crystal & symmetry & case & method & remark & top optical phonon [cm⁻¹] \\
\hline
Ta2MnO6 & C2/m & in the unit cell of MnV2O6 & GGA-PBEsol & without LO-TO splitting & 908 \\